Calculated properties

Compound  Symmetry  System  Functional  Remark  Result
Si3N4  P63/m  β-Si3N4-type structure, in shear on (11-20) along [0001], other stresses relaxed  DFT-PBEsol  -  τ_true(γ = 1.4%) 1.35 GPa; τ_true(γ = 3.5%) 3.36 GPa; τ_true(γ = 7%) 6.62 GPa; τ_true(γ = 10.5%) 9.69 GPa; τ_true(γ = 14%) 12.5 GPa; τ_true(γ = 17.5%) 15.1 GPa
C  Fd-3m  ordered alloy with N on 1 of 16 C sites, neutral C15N cell of symmetry R3m, in shear on (111) along [11-2], other stresses relaxed  RPBE  may be of another magnetic state; the cell distorts with no load, and only one orientation of that was followed  τ_true(γ = 1.4%) 5.52 GPa; τ_true(γ = 3.5%) 13.4 GPa; τ_true(γ = 5.2%) 19.5 GPa; τ_true(γ = 6.1%) 22.4 GPa; τ_true(γ = 7%) 25.1 GPa; τ_true(γ = 8.8%) 29.5 GPa
Pt  Fm-3m, No. 225  sheared along [-1-12] on (111), cell otherwise free to relax  DFT-PBEsol  sensitive to the electronic smearing  τ_true(γ = 1.4%) 0.86 GPa; τ_true(γ = 3.5%) 2.21 GPa
Si  Fd-3m, No. 227  periodically ordered alloy containing 1 Zn_Si per 16 Si lattice sites, electrically neutral F-43m cell of Si15Zn, shear loading along [11-2] on (111), fully relaxed apart from the imposed shear  DFT (r2SCAN)  -  τ_true(γ = 1.4%) 0.51 GPa; τ_true(γ = 3.5%) 1.18 GPa; τ_true(γ = 7%) 2.38 GPa; τ_true(γ = 10.5%) 3.62 GPa; τ_true(γ = 14%) 4.87 GPa; τ_true(γ = 17.5%) 5.92 GPa
Ta  Im-3m, No. 229  sheared along [1-10] on (110), cell otherwise free to relax  DFT (r2SCAN)  -  τ_true(γ = 11.2%) 4.61 GPa; τ_true(γ = 11.8%) 4.36 GPa; τ_true(γ = 14%) 4.59 GPa
ZnO  P6_3mc, No. 186  wurtzite-type, sheared along [-12-10] on (10-11) with the remaining stresses relaxed to zero  DFT (r2SCAN)  -  τ_true(γ = 1.4%) 0.58 GPa; τ_true(γ = 3.5%) 1.39 GPa; τ_true(γ = 7%) 2.75 GPa; τ_true(γ = 10.5%) 4.02 GPa; τ_true(γ = 14%) 5.21 GPa; τ_true(γ = 17.5%) 6.30 GPa
NiAl  Pm-3m, No. 221  sheared along [-1-11] on (112), cell otherwise free to relax  DFT-PBEsol  -  τ_true(γ = 1.4%) 0.68 GPa; τ_true(γ = 3.5%) 1.56 GPa; τ_true(γ = 7%) 2.77 GPa; τ_true(γ = 10.5%) 3.77 GPa; τ_true(γ = 14%) 4.64 GPa; τ_true(γ = 17.5%) 5.39 GPa
InP  F-43m, No. 216  sheared along [1-10] on (110), cell otherwise free to relax  DFT (r2SCAN)  -  τ_true(γ = 42%) 5.84 GPa; τ_true(γ = 45.5%) 5.98 GPa; τ_true(γ = 49%) 6.03 GPa; τ_true(γ = 52.5%) 5.96 GPa; τ_true(γ = 56%) 5.47 GPa
TiN  Fm-3m, No. 225  [1-10] shear on (110) at fixed hydrostatic p = 4 GPa, other σij relaxed, σ and ε taken with respect to the unsheared state at p  DFT-PBEsol  -  τ_true(γ = 1.4%) 3.96 GPa; τ_true(γ = 3.5%) 9.61 GPa; τ_true(γ = 7%) 18.3 GPa; τ_true(γ = 10.5%) 26.1 GPa
Al  Fm-3m, No. 225  sheared along [100] on (001), cell otherwise free to relax  DFT-PBEsol  past the first instability in r2SCAN  τ_true(γ = 17.5%) 4.62 GPa; τ_true(γ = 19.2%) 4.54 GPa; τ_true(γ = 21%) 4.41 GPa
Mo  Im-3m  in shear on (123) along [-1-11], other stresses relaxed  DFT-PBEsol  -  τ_true(γ = 19.2%) 16.2 GPa; τ_true(γ = 21%) 15.7 GPa
Cu  Fm-3m, No. 225  sheared along [1-10] on (110), cell otherwise free to relax  DFT-PBEsol  -  τ_true(γ = 1.4%) 0.43 GPa; τ_true(γ = 3.5%) 1.04 GPa; τ_true(γ = 7%) 1.90 GPa; τ_true(γ = 10.5%) 2.46 GPa; τ_true(γ = 12.2%) 2.61 GPa; τ_true(γ = 14%) 2.65 GPa